Si (elemental silicon)
functional: SCAN
compression modulus: 100 GPa
measured: bulk modulus = 98.8 GPa (diamond)

VNiSi (vanadium nickel silicide) (F-43m), (110) slab, slab thickness = 9.6 Å
functional: DFT-PBEsol
net magnetic moment μ: 0.00 μB per atom

ZrMoSe2Te2 (Cm), 2D sheet, N = 2 layers
functional: rev-vdW-DF2
work function: 5.00 eV

InAlSb2 (indium aluminum antimonide) (C2)
functional: DFT-PBEsol
average volume per atom: 31.8 Å³ per atom

Mo6C5 (C2/m), P substituting for C (site 2 of 3), 1 in 15
functional: DFT (r2SCAN)
a-axis length: 5.437 angstrom
lattice constant b: 9.409 angstrom
unit-cell edge length c: 5.386 angstrom
average distance from the impurity site to the 6 nearest atoms: 2.387 angstrom
relative change in volume per atom: 3.708 %

WTiO4 (tungsten titanium oxide) (I-4m2), (100) slab, slab thickness = 5.8 Å
functional: DFT (r2SCAN)
work function: 4.06 eV

YbGePI (R3m), 2D sheet, N = 2 layers
functional: rev-vdW-DF2
mean nearest-neighbor separation: 2.766 angstrom
distance between the outermost atomic planes: 12.98 angstrom
mean layer spacing: 8.011 angstrom

CsKH2F4 (I422)
functional: DFT-PBEsol
remark: doubtful
largest normal-mode wavenumber at the simulation cell's Brillouin-zone center: 1634 cm-1